DFT results

interstitial H in amorphous In-Sn-Zn oxide (In:Sn:Zn = 3:1:2) was studied in r2SCAN + transition-state theory (remark: a learned potential made the glass; the activation energy is too high, to judge by measurements on In-Ga-Zn oxides), where its std. dev. over samples of the defect's diffusion activation energy, q = +1, 100–400 °C equals 0.06 eV.

the dissociation of adsorbed Ni(CH₂CHCH₂)₂ into adsorbed Ni(CH₂CHCH₂)(CH₂CHCH) and H on Ni/Si-terminated NiSi(111) at a preadsorbed Si coverage of 2.6 nm⁻² (supercell area of 1.16 nm²) was studied in rev-vdW-DF2 (remark: this method missed its lab check on clean surfaces' barriers; the barrier may be too low, as DFT didn't follow the whole path), where its activation energy from the adsorbed reactant equals 1.32 eV and its ETS − E(gas-phase reactant) equals -0.46 eV.

Within DFT (LDA), cation-codoped polar orthorhombic ZrO₂ containing Mg (3.12% of cation sites) and Ta (6.25% of cation sites) (stress-free, single Zr₂₉Ta₂MgO₆₄ special quasirandom structure, collective polarization reversal through the nonpolar tetragonal intermediate) (remark: not checked against measurements) is found to have an energy barrier to polarisation reversal, ΔEb of 37.2 meV per formula unit, an energy of the switched state relative to the initial state, with the dopant sites unchanged of -0.8 meV per formula unit and a Ps along c (ΔP/2) of 56.5 μC/cm².

Within RPBE ΔSCF on r2SCAN+rVV10 geometries, an N atom (in a molecule with no bond to the surface; bonded to 2 C and Hf; one of 3 alike) of intact adsorbed HfCp(NMe2)3 on Ru(0001), with a full layer of H in fcc hollows (coverage 0.99 per nm²) (remark: its lab check passed, but had no case like this; at best metastable, as a reacted form is lower) is found to have a N 1s BE (vs. EF, one-point calibration to experiment) of 397.30 eV.

A surface Ti atom (bonded to 5 N, and to N of the adsorbate; 0.2 Å above the adsorbate-free surface's top heavy atom) beside the adsorbed product of the step Zr(NEtMe)4 → Zr(NEtMe)3* + NEtMe* on pristine TiN(100) (adsorbed at an areal density of 0.86/nm²) was studied in PBEsol ΔSCF on r2SCAN+rVV10 geometries (remark: its lab check passed, but had no case like this; its calibration, in a metal, may not carry over; the product may have lower forms), where its Ti 2p3/2 BE (vs. EF, one-point calibration to experiment) equals 455.17 eV.

Within hybrid DFT (HSE06), a Be_B-C_N pair in h-BN in No. 194 (at the measured lattice, charge 0, spin 1, about C2v symmetry, nucleus: B with 3 N at 1.41 to 1.47 Å, 3.05 Å from the atom with the most spin, mean of 2 alike) (remark: the ground state is unsure) is found to have a CQ(¹¹B) of 3.76 MHz, an asymmetry parameter η of 0.21, a spin-up minus spin-down electron count in the atom's Voronoi cell of 0.004 electrons and a p-projected spin magnetization within the atom's PAW sphere of 0.003 electrons.

A Si atom (bonded to 3 H and N) of intact adsorbed trisilylamine on distorted form of the adsorbate-free c-TaN(100) surface (adsorbed at an areal density of 0.65/nm²) was studied in r2SCAN on r2SCAN+rVV10 geometries (remark: the thin slab distorts; the surface is metastable, as it has a lower form; at best metastable, as a reacted form is lower; a bond of the surface opens), where its initial-state Bader charge of Si (no core hole) equals 2.73 e, its Si Bader charge (core-hole state, incl. hole charge) equals 1.86 e and its change in adsorbate Bader electron population from the ground state to the core-hole state (overestimates electron transfer) equals 0.58.

Within hybrid DFT (HSE06), Si on Hf's site next to a vacancy of O in HfZrO4 in Pc (on the O site with 2 Hf + 1 Zr neighbours at a mean 2.11 Å, net spin 1 μB at charge -1 and 0 μB at charge -2) (remark: it has rearranged away from the named sites; the host also self-traps holes; such energies were too low in their lab check) is found to have a vertical transition energy for radiative hole capture, initial charge state -2 of 3.79 eV.

A Zn atom (bonded to 4 O at 1.96 to 2.17 Å) in amorphous In-Ga-Zn oxide (In:Ga:Zn = 1:2:1) (defect-free, quenched sample 5) was studied in DFT (r2SCAN) (remark: such values missed their lab check; a learned potential made the glass), where its C_Q (e²qQ/h) of ⁶⁷Zn equals -20.9 MHz and its electric field gradient asymmetry parameter equals 0.75.

Within DFT (r2SCAN), Zn segregated at the Σ9 (114)[11̄0] symmetric tilt grain boundary in bcc W (one segregated atom for every 0.85 nm² of boundary) (remark: not checked against measurements) is found to have a solute segregation energy at the as-cleaved fracture surface, no redistribution to more stable sites, relative to a substitutional site in bulk W (negative means attraction to the surface) of -2.35 eV.

Within ωB97X-D3(BJ), the gas-phase reaction Ru(C2H5)Cp(CO) + C6H5OH → RuH(OC6H5)(C2H5)Cp(CO) (second reactant: a molecular model of a phenolic hydroxyl; surface modeled: an oxidised carbon mask, or a resist) (remark: a species has a lower, rearranged form; the path may end in a higher isomer of the product) is found to have a change in zero-point energy on reaction of 0.6 kJ mol⁻¹.

Within DFT (r2SCAN), an O atom (bonded to 1 In, 1 Ga and 2 Zn; to 1 In, 1 Ga and 1 Zn without the defect; 3.51 Å from the defect) at an O vacancy (charge +2; the missing O was bonded to 4 In; nearest metals In at 2.2 Å, In at 2.4 Å, In at 2.5 Å, In at 2.8 Å and Zn at 3.3 Å) in amorphous In-Ga-Zn-O (In:Ga:Zn = 3:1:1) (remark: such values missed their lab check; a learned potential made the glass; includes a lasting rearrangement of the glass) is found to have a ¹⁷O QCC (C_Q) of 3.78 MHz and an electric field gradient asymmetry parameter of 0.89.

Within PBEsol on r2SCAN geometries, Hf_Ni in NiSi₂ in No. 225 (rich limits from the elemental reference phases or the onset of spontaneous vacancy formation, neglecting secondary compound phases) (remark: not checked against measurements) is found to have a solution energy of Hf under Ni-rich conditions, relative to bulk Hf of 3.40 eV and a solution energy of Hf under Si-rich conditions, relative to bulk Hf of 2.05 eV.

A P_Si-V_Si pair in zircon-type ZrSiO₄ (q = 0, S = 1/2, approximate Cs symmetry) was studied in PBEsol on HSE06 geometries, where its total spin population on the O atoms equals 1.02 electrons, its total spin population on the P atoms equals 0.00 electrons, its total spin population on the Si atoms equals 0.00 electrons and its total spin population on the Zr atoms equals -0.02 electrons.

An ordered monolayer of the amine C6H7N (R-NH2 → RNH2*, R = phenyl) on bare tetragonal SrTiO3(001), TiO2-ended (3.3 molecules per nm², 1 per cell) was studied in optB88-vdW on rev-vdW-DF2 geometries (remark: this kind of calculation missed its lab check; such changes were mostly too negative), where its ΔWF upon coating (vacuum-level offset, band bending not included) equals -1.48 eV.

Within r2SCAN molecular dynamics, the recoil ejection of F from the surface of (100)-oriented molybdenum with 20.2 × 10¹⁴ fluorine atoms/cm² added to its bare surface (fluorine at the very top of the slab, attached through 1 F–Mo bond, recoiling perpendicularly outward, 0 K, 0.79 nm² cell) (remark: this method missed its lab check on differences between elements' cohesive energies; not converged with the k-mesh) is found to have a threshold recoil energy of 5.81 eV and a recoil threshold energy normalised by the frozen-atom removal energy of 1.05.